DFT results

tetragonal CoCrO6Ru (P4_2nm, No. 102); r2SCAN+U; resistivity times mean free path along worst axis 305 ×10⁻¹⁶ Ω m²; spin polarisation of current 75 %
monoclinic GeO3Sn (P2_1/c, No. 14); r2SCAN+rVV10; hole mass (at 11° from c) 0.70 m_e; hole mass (along b) 2.2 m_e; hole mass (at 11° from the normal to the bc plane) 4.8 m_e
Ti2Ta8Ru (C2/m); r2SCAN meta-GGA; mean Bader basin volume (Ti) 11.0 Å³; mean Bader basin volume (Ta) 18.4 Å³; mean Bader basin volume (Ru) 21.3 Å³
orthorhombic Cu2Ga3La2 (Cmcm, No. 63); r2SCAN meta-GGA; nearest neighbours (Ga–Ga) 2.48 Å; nearest neighbours (Cu–Cu) 2.53 Å; nearest neighbours (Cu–Ga) 2.55 Å; nearest neighbours (La–Ga) 3.07 Å
K3Li2HgF9 (P-3m1); r2SCAN meta-GGA; energy above hull 23 meV/atom; cohesive energy 3.35 eV/atom; density 3.99 g/cm³; formation energy with spin-orbit coupling -2.420 eV/atom
orthorhombic N3WY (Pmc2_1, No. 26); r2SCAN meta-GGA; electron density of states mass 1.5 m_e; effective density of conduction states at 300 K 4.4e+19 per cm³; distance to the next conduction band 0.38 eV; hole mass 1.2 m_e; hole density of states mass 1.3 m_e; effective density of valence states at 300 K 3.7e+19 per cm³
monoclinic Cu2GeS3TeZn (Cm, No. 8); GW (G₀W₀@r2SCAN); quasiparticle weight at valence top 0.70; quasiparticle weight at conduction bottom 0.74
Ba2Pd4GeAs3 (P-4m2); r2SCAN meta-GGA; volume 21.1 Å³ per atom
rhombohedral Cu2Hf2Ti3 (R3m, No. 160); r2SCAN meta-GGA; states at Fermi level with spin-orbit coupling 0.63 per eV per atom; cohesive energy with spin-orbit coupling 4.86 eV/atom
rhombohedral Br6MnPbTl2 (R-3, No. 148); r2SCAN+U+rVV10; volume 33.0 Å³ per atom
triclinic C7H10AgN3O3 (P-1, No. 2); r2SCAN+rVV10; energy of formation -0.16 eV per atom
tetragonal Bi2InLa (P4/mmm, No. 123); r2SCAN+rVV10; reflectance (450 nm) 57 %; reflectance (550 nm) 60 %; reflectance (633 nm) 65 %; reflectance (650 nm) 65 %